Calculated properties

reaction SiH4* + Cl* → SiH3* + HCl* on Si-terminated PtSi(011) (axes b < a < c) precovered with 6.3 Cl per nm², slab cell with a surface area of 1.58 nm² | r²SCAN+rVV10//rev-vdW-DF2 (remark: the same calculation in rev-vdW-DF2 missed its lab check on clean surfaces' barriers; the surface itself rearranges; only an estimate, as no saddle converged) | reverse Ea relative to isolated adsorbed products 0.88 eV
amorphous In-Ga-Zn oxide (In:Ga:Zn = 4:1:1), O atom (bonded to 2 In and 1 Ga; 2.93 Å from the defect) at interstitial H (charge +1; as a hydroxyl; nearest metals In at 2.6 Å, In at 2.7 Å, In at 2.7 Å, In at 3.0 Å and In at 3.1 Å) | LAK on r²SCAN geometries (remark: such values missed their lab check; a learned potential made the glass) | ¹⁷O QCC (C_Q) 5.12 MHz
alpha-Al₂O₃, defect pair of a hafnium atom occupying an aluminum lattice site and a germanium atom occupying an aluminum lattice site (HfAl–GeAl), charge +1, spin 1/2, about C3 symmetry, nucleus: O with 4 Al at 1.86 to 1.98 Å, 4.91 Å from the atom with the most spin, mean of 3 alike | r²SCAN on HSE06 geometries (remark: this charge is never the stable one) | ¹⁷O quadrupole coupling constant 2.77 MHz | N↑ − N↓ in the atom's Voronoi cell 0.005 electrons
diamond cubic Si in Fd-3m, As on Si's site next to interstitial Si, net spin 0 μB at charge +3 and 1 μB at charge +2 | DD-r²SCAN (remark: one charge is never the lowest (negative U); the pair isn't bound at some charges) | charge-state transition level (+3/+2) referenced to the VBM 0.16 eV | charge-state transition level (+3/+2) under the CBM 0.98 eV
a Ga vacancy near the interface of pseudomorphic Al0.25Ga0.75N on GaN(0001), 6.2 Å into the GaN from interface 1, the Ga face, (0001), of GaN against Al0.25Ga0.75N, at a site bonded to 4 N | HSE06 hybrid DFT (remark: one site in one model; shallow levels aren't counted; the defect moves or rebonds away from this site) | stable charge state at the VBM of GaN 4 e | stable charge state for the Fermi level at the GaN conduction band minimum -3 e
(10-10) face of AlN whose topmost Al atoms each carry one NH₂ and whose topmost N atoms each carry one H, band of the wag of NH2 bonded to Al (mixed with the bend of NH bonded to Al and Mo; the lower in wavenumber of 2 such; one mode per cell) at the reacting site after the step N-H* + MoO2Cl2 → N-MoO2Cl* + HCl, 0.9 nm² per periodic cell | r²SCAN+rVV10 (remark: the product may have lower forms; less sure, as it couples to atoms that were held) | contrib. of named motion to band 44 %
gaseous RhCp(vtms)(CO), name: carbonyl(cyclopentadienyl)(vinyltrimethylsilane)rhodium | binary-encounter-Bethe (BEB) theory on G0W0 levels//ωB97X-D3(BJ) (remark: not checked against measurements) | total electron ionization (EI) cross-section maximum 40.9 Å² | position of the maximum in the electron ionisation cross-section 72 eV
reaction Ru(Me-amd)2(CO)2* → Ru(Me-amd)2(CO)* + CO* on Ru(10-15) precovered with 5.9 NH per nm², 1.69 nm² cell, Me-amd: N,N'-dimethylacetamidinate | harmonic transition-state theory on optB88-vdW//rev-vdW-DF2 (remark: the same calculation in rev-vdW-DF2 missed its lab check on clean surfaces' barriers; the layer rearranges into a higher form than its reference, and a lower one may exist; the search may have missed a lower arrangement of the layer; any barrier to entering the layer is left out; may be too fast, as any rise to the separated fragments isn't counted) | log10 of the reactive sticking coefficient at 300 °C, neglecting site blocking by the layer 0.0
Cu₂Al₃ in P-3m1, C at a vacancy of Cu near Cu on Al's site, on one Al 2d site | PBEsol + defect scattering theory (remark: not checked against measurements; may depend on the cell's size) | Δρ0,avg/c in the dilute limit 36.0 μΩ cm per at.%
an O vacancy holding one H in amorphous Ga-Sn-Zn oxide (Ga:Sn:Zn = 1:2:4) | HSE06 hybrid DFT (remark: a learned potential made the glass; not checked against measurements) | std. dev. of ΔEr per H over sites, vacancy filled from H₂ gas, charge 0 when empty and +1 when filled, Fermi level at the conduction band minimum 0.32 eV | std. dev. of ΔEr per H over sites, vacancy filled from H₂ gas, charge +2 when empty and +1 when filled, Fermi level at the conduction band minimum 0.37 eV
H diffusion along the coincidence interface of W(001) with TiN(001), near-coincidence 8:9 cell, rotated through 45°, TiN layer under -0.2% and -0.2% in-plane strain | DFT (PBEsol) (remark: the same calculation in r2SCAN missed its lab check; an idealized interface) | solute segregation energy from the preferred site in bulk tungsten (negative for binding) -1.18 eV
rearranged form of bare monoclinic ZrO2(001), recoil ejection of O from the surface, kick along the outward normal to the O atom, which has 3 O-Zr bonds to the surface and lies 1.62 Å below the highest atom, 1.07 nm² cell at 0 K | r²SCAN molecular dynamics (remark: not checked against measurements; from the kinematics of one elastic head-on hit from behind, so not a sputtering threshold) | minimum He ion energy needed to transfer the threshold recoil energy 18.9 eV | minimum Ne ion energy needed to transfer the threshold recoil energy 12.3 eV | minimum Ar ion energy needed to transfer the threshold recoil energy 14.8 eV | minimum Kr ion energy needed to transfer the threshold recoil energy 22.5 eV | minimum Xe ion energy needed to transfer the threshold recoil energy 31.3 eV | threshold electron energy for knock-on ejection 81.8 keV
reaction C2H2* → 2 CH* on Al-terminated θ-CuAl2(001) precovered with 5.5 N per nm², slab cell with a surface area of 1.46 nm² | optB88-vdW//rev-vdW-DF2 (remark: not checked against measurements; the surface itself rearranges; the layer rearranges into a higher form than its reference, and a lower one may exist; an adsorbed state may be short-lived) | energy change of the surface reaction, each species adsorbed on its own -1.55 eV
Hf₀.₅Zr₀.₅O₂ (polar orthorhombic Pca2₁) doped with K on 6.25% of the cation sublattice and charge-balanced by vacancies on 4.69% of O sites, σ = 0, Hf₁₅Zr₁₅K₂O₆₁ SQS (one configuration), monodomain, direction 1 = longest axis, direction 3 = +P defined from the fluorite structure | r2SCAN meta-GGA (remark: not checked against measurements; a more distorted form of the stress-free polar phase is lower) | C44 79 GPa | C55 75 GPa | C66 100 GPa
reaction Hf(N(CH3)2)3Cp(NH)* → Hf(N(CH3)2)3(Cp)* + NH* on Hf/N-terminated HfN(100) | harmonic transition-state theory on r²SCAN+rVV10//rev-vdW-DF2 (remark: the same calculation in rev-vdW-DF2 missed its lab check on barriers; a much lower path may exist) | 200 °C forward rate constant, log10(k/s⁻¹) -23.6 | 300 °C forward rate constant, log10(k/s⁻¹) -17.2 | 400 °C forward rate constant, log10(k/s⁻¹) -12.7 | log10 of the reverse rate constant in s⁻¹ at 300 °C, per site at unit coverages 0.9
O_i near the SiO₂/Si₃N₄ interface, amorphous Si₃N₄ layer, 1.5 Å away from interface 2, bonded to 3 silicon atom(s) when the charge is +2 and 2 when it is -2 | TASK (remark: one site in one model; includes a wider rearrangement of the stack; the defect moves or rebonds away from this site; its depth differs with its charge; the same calculation in HSE06 missed its lab check) | effective correlation energy U for defect charge q = 0 1.44 eV
F at a subsurface interstitial site of Pt(111), least strongly bound atom of the F adlayer (4.2 nm⁻², 2 per cell), lowest-energy site at a depth of up to 2.15 Å, other adatoms remaining on the surface | rev-vdW-DF2 (remark: metastable, as a structure with a displaced host atom lies lower) | vertical position of F above the clean surface's outermost atoms -0.90 Å | d_min(F–Pt) 1.97 Å | shortest distance from this fluorine atom to another fluorine atom of the layer 3.87 Å | F Bader charge -0.61 e
a single Ag adatom on Fe(100) | transition-state theory on r²SCAN+rVV10 with RPBE's prefactor (remark: this method missed its lab check on barriers; the prefactor is assumed, and may be tenfold off) | rate per path of the adatom exchange mechanism with a surface-layer atom at 25 °C 3.7e-06 s⁻¹ | rate per path of the adatom exchange mechanism with a surface-layer atom at 100 °C 0.013 s⁻¹ | rate per path of the adatom exchange mechanism with a surface-layer atom at 250 °C 150 s⁻¹ | rate per path of the adatom exchange mechanism with a surface-layer atom at 400 °C 26000 s⁻¹
α-cristobalite SiO2(101) with 4.9 single silanols per nm², surface O atom (bonded to Si, and to Zr of the adsorbate; 0.4 Å below the adsorbate-free surface's top heavy atom) beside the adsorbed product of the step O-Zr(NMe2)3* + O → O-Zr(NMe2)2(NMeCH2)* + OH (earlier: Zr(NMe2)4 binds at O-H and loses NMe2 as HNMe2), coverage 0.61 per nm² | r²SCAN ΔSCF on r²SCAN+rVV10 geometries (remark: its lab check passed, but had no case like this; the product may have lower forms) | binding energy Eb of the oxygen 1s level with respect to the vacuum level of the surface without adsorbates (calibrated to one measured line) 536.16 eV | ΔBE(O 1s) vs. the substrate peak -1.81 eV | O 1s XPS shift due to initial-state effects, measured from the substrate's own peak -1.05 eV | O 1s final-state shift vs. the substrate line -0.76 eV
wurtzite GaN, defect pair of fluorine in an interstitial position and an indium atom occupying a gallium lattice site (Fᵢ–In_Ga), charge -1, atom: In with 4 N at 2.12 to 2.13 Å and 1 F at 2.48 Å, part of the defect | r²SCAN ΔSCF (remark: such values missed their lab check, which had only other elements) | In 3d BE shift referenced to the indium-on-gallium defect with charge 0 -0.38 eV | In 3d BE shift due to initial-state effects, relative to the In-on-Ga defect at q = 0 -0.39 eV | final-state screening term in ΔEB(In 3d) relative to In_Ga(q = 0) 0.01 eV
monoclinic HfO2 in P21/c, S on O's site next to interstitial Cu, charge 0, spin 1/2, on the O site with 3 Hf at a mean 2.08 Å, about C1 symmetry, nucleus: Cu with 2 O at 1.98 to 2.31 Å, 1 S at 2.20 Å and 4 Hf at 2.65 to 2.84 Å, part of the defect and with the most spin | PBEsol on HSE06 geometries (remark: not checked against measurements; this charge is never the stable one) | ⁶³Cu NQCC (eQV_zz/h) -33.7 MHz
amorphous Ga2O3, O atom (bonded to 3 Ga at 1.87 to 1.93 Å) (the 3rd highest in coupling of 3 such), defect-free, quenched sample 8 | r²SCAN with semicore states (remark: such values missed their lab check; a learned potential made the glass) | ¹⁷O QCC (C_Q) 2.41 MHz
C in Fd-3m, interstitial B, net spin 0 μB at charge +1 and 1 μB at charge 0, in a metastable form at charge +1 | r2SCAN meta-GGA (remark: such values missed their lab check) | full width at half maximum of the emission band at 0 K for electron capture at charge +1 0.24 eV | emission FWHM at 0 K for hole capture in charge state 0 0.24 eV
the gas-phase dissociative ionization e⁻ + Sb(OH)(OiPr)2 → Sb(OiPr)2⁺ + OH + 2 e⁻ | ωB97M-V//ωB97X-D3(BJ) (remark: not checked against measurements) | minimum energy thermochemically required for the reaction at 0 K 10.54 eV
elementary step SiF₃N(CH₃)₂* → N(CH₃)₂* + SiF₃* over silicon-terminated ZrSi₂(021) indexed with c < a < b | harmonic transition-state theory on r²SCAN+rVV10//rev-vdW-DF2 (remark: the same calculation in rev-vdW-DF2 missed its lab check on barriers; DFT didn't follow the whole path) | 200 °C forward rate constant, log10(k/s⁻¹) 6.5 | 300 °C forward rate constant, log10(k/s⁻¹) 7.3 | 400 °C forward rate constant, log10(k/s⁻¹) 7.8 | log10 of the reverse rate constant in s⁻¹ at 300 °C, per site at unit coverages -2.8 | base-10 logarithm of the reactive sticking coefficient at 300 °C -5.1
4H-SiC in P6₃mc, defect pair of fluorine in an interstitial position and a sulfur atom occupying a carbon lattice site (Fᵢ–S_C), 4H polytype, charge 0, spin 1/2, on the hexagonal site of C, about Cs symmetry, nucleus: Si with 4 C at 1.88 to 1.92 Å, 5.79 Å from the atom with the most spin | HSE06 hybrid DFT (remark: probably depends on the cell's size; rough, as it's sensitive to the k-mesh; the isotropic part lacks core polarization) | isotropic hyperfine interaction with the ²⁹Si nucleus -23.6 MHz | axial spin-dipolar term b of the ²⁹Si A-tensor (A∥ = a_iso + 2b) -0.59 MHz
amorphous oxide with a metal composition of In:Ga:Zn = 5:1:6, O atom (neighbours Ga at 2.00 Å (which has 5 O), Zn at 2.01 Å (4 O), In at 2.06 Å (4 O), Zn at 2.06 Å (4 O); 1.72 Å from the defect) at an O vacancy (charge +2; the missing O was bonded to 2 In and 2 Zn; nearest metals Zn at 2.2 Å, In at 2.2 Å, Zn at 2.6 Å, In at 2.6 Å and Ga at 3.3 Å), broadening = 1 eV, energy calibrated to expt. ZnO peak | r²SCAN with a full core hole (remark: such values missed their lab check; a learned potential made the glass) | leading-edge position of the O K-edge XAS at σ_abs = 0.25 Mb 531.70 eV | centroid energy of the O K-edge absorption spectrum between 528 and 548 eV 538.36 eV | O K-edge XAS peak position (1st of 2 peaks) 535.5 eV | O K-edge XAS peak position (peak 2 of 2) 541.4 eV
substitutional Sc at a top-layer Ni site of the Ni-terminated δ-Ni₂Si(100) surface, crystal axes b, a, c in order of increasing length | BEEF-vdW on rescaled rev-vdW-DF2 geometries (remark: the same calculation in rev-vdW-DF2 missed its lab check on pure metals) | impurity segregation energy, E(this site) − E(same site type 4.4 Å deep) -1.07 eV
amorphous oxide with a metal composition of In:Ga:Zn = 10:1:1, O atom (neighbours In at 2.06 Å (which has 5 O), In at 2.11 Å (5 O), In at 2.15 Å (5 O)), pristine, quenched model 5 | r²SCAN ΔSCF (remark: not checked against measurements; a learned potential made the glass) | core-electron binding energy shift ΔCEBE of O 1s from the O mean in the defect-free film -0.54 eV
amorphous oxide with a metal composition of In:Ga:Zn = 2:1:3, In atom (bonded to 6 O; 3.69 Å from the defect) at interstitial H (charge +1; as a hydroxyl; nearest metals In at 2.6 Å, Ga at 2.6 Å, In at 2.7 Å, In at 3.1 Å and In at 3.2 Å) | HSE06 on r²SCAN geometries (remark: such values missed their lab check, which had only other elements; a learned potential made the glass; includes a lasting rearrangement of the glass) | QCC C_Q for In-115 137 MHz
hydroxylated h-La₂O₃(0001) with 10.0 OH nm⁻², Al atom (in C4H10Al; bonded to 2 C, and to 2 O of the surface) of the adsorbed product of the step O-H* + AlEt3 → O-AlEt2* + C2H6, θ = 0.83 nm⁻² | r²SCAN ΔSCF on r²SCAN+rVV10 geometries (remark: not checked against measurements; one of several forms of this termination; the surface is metastable, as it has a lower form; the product may have lower forms; a little less sure, as it converged slowly) | Al 2p3/2 core-level shift relative to Al bonded to 3 C in gas-phase AlEt3 -2.65 eV | final-state (screening) part of the Al 2p3/2 shift (relative to Al bonded to 3 C in gaseous AlEt3) -1.15 eV
one adsorbed Ni atom on a (0001)-oriented Ti substrate compressed by 1.5% along both in-plane directions | transition-state theory on RPBE with PBEsol's prefactor (remark: not checked against measurements) | rate constant k_hop(25 °C) per path, easiest direction 6.4e+09 s⁻¹ | rate constant k_hop(100 °C) per path, easiest direction 2.2e+10 s⁻¹ | rate constant k_hop(250 °C) per path, easiest direction 8.9e+10 s⁻¹